Computed values

w-boron nitride (10-10), 6.6 Å thick film
functional: DFT-PBE
surface energy γ: -0.62 J/m²

SnGeBi4Te8 [Cm, #8]
functional: PET-OMAD-S+D3(BJ) (machine-learned potential)
frequency of the lowest Γ-point optical mode (negative values denote imaginary frequencies): 32.80 cm⁻¹

GaAlAs2 [Pmc21], (010) surface, 13.8 Å film
functional: DFT-PBEsol
conduction band minimum below the vacuum level: 3.91 eV

YCo2Ge2 [I4/mmm], Pd substituting for Co, 1 in 10
functional: DFT-PBEsol
density of electronic states g(E) within roughly 0.4 eV on either side of the Fermi level: 0.740 states/eV per atom

Si2CO6 [C2, #5], neutral v_O (site 3 of 3), pure-element reservoirs, 36-atom supercell
functional: MACE-MPA-0 (machine-learned potential)
defect formation energy: 6.02 eV

gray tin (tin), (001) facet, film thickness: 16.4 Å, termination: H
functional: PBE+D3(BJ)
computed band gap E_g: 0.26 eV
measured: bulk Sn (α, Fd-3m): band gap 0.0 eV (0 K)

PdBr2 (palladium bromide) [R-3m, #166], 2D slab, 2L
functional: rev-vdW-DF2
density of electronic states g(E) within roughly 0.2 eV on either side of the Fermi level: 1.829 states/eV per atom

TlSe-type InTlTe2 [I4/mcm], (101) surface, 10.8 Å film
functional: DFT-PBEsol
remark: doubtful: the cells may differ in a second way, such as a distortion that only some of them made, so their differences needn't come from the stated change
computed band gap E_g: 0.40 eV
measured: bulk InTlTe2 (I4/mcm): band gap 0.86 eV (indirect)

CdHgSSe (11-20) [R3m, #160], 4.3 Å thick film
functional: DFT-PBE
valence band maximum below the vacuum level: 5.69 eV

Cs2AgGaCl6 [P-3m1, #164]
functional: DFT-PBE
electron band mass: 0.74 m_e

AgI [Fm-3m], (110) surface, 6.3 Å film
functional: DFT (LDA)
valence band maximum below the vacuum level: 5.06 eV

WMoSi4 (010) [Cmmm, #65], 7.8 Å thick film
functional: DFT-PBEsol
work function: 4.47 eV

CdGeS2 [Pm, #6]
functional: DFT-PBE
cell volume per atom: 21.1 A^3/atom

BiSbSeTe2, neutral v_Te (site 3 of 4) in a sheet, calculated in a cell of 20 atoms
functional: DFT-PBEsol
remark: doubtful
valence band maximum below the vacuum level: 4.77 eV

MgZn3Ge2Si2N8 [P1, #1]
functional: PET-MAD-S 1.6+D3(BJ) (machine-learned potential)
G_VRH: 110.0 GPa
Young's modulus E in the Hill approximation: 276.1 GPa
maximum zone-centre vibrational frequency of the computational cell: 876.6 cm⁻¹
E_mix (ref. Mg2GeSiN4 and Zn2GeSiN4, both Pc): 1.220 meV per atom

CdHg5Te6 [P1, #1]
functional: DFT-PBEsol
cell volume per atom: 30.0 A^3/atom